Simulation summary

With r²SCAN, we obtain for an In atom (with a share of the trapped electrons; neighbours O at 2.17, 2.24, 2.25 and 2.55 Å; nearest metal In at 2.86 Å; 0.99 Å from the defect) at an O vacancy (charge 0; the missing O was bonded to 2 In and 1 Ga; nearest metals In at 1.0 Å, In at 2.2 Å, Ga at 2.9 Å, Ga at 3.4 Å and Zn at 3.7 Å) in InGaZnO₄ quenched into the amorphous state at 270 K ps⁻¹ (remark: not checked against measurements; a learned potential made the glass; the structure isn't a minimum in HSE06; with the core hole its sign may differ) an initial-state In 1s binding-energy shift (relative to its element's mean in the defect-free film) of 0.42 eV and an initial-state In 1s binding-energy shift (relative to the same atom without the defect) of 0.09 eV.